{"compound": "B4 magnesium sulfide", "method": "r²SCAN", "ΔE relative to the ZB phase [meV atom⁻¹]": -8.92}